{"compound": "amorphous InGaZnO4 generated with a cooling rate of 3 K/ps", "system": "O atom (bonded to 1 In and 2 Ga; 2.55 Å from the defect) at an O vacancy holding one H (charge -1; as H on metal; the missing O was bonded to 2 In and 1 Zn; nearest metals Zn at 1.4 Å, Ga at 1.5 Å, In at 2.4 Å, Zn at 2.9 Å and Zn at 3.5 Å)", "method": "LAK on r2SCAN geometries", "remark": "such values missed their lab check; a learned potential made the glass; metals trap two of the electrons, and in HSE06 such forms are almost never as stable as charge +1", "quadrupole coupling C_Q of ¹⁷O [MHz]": 4.97}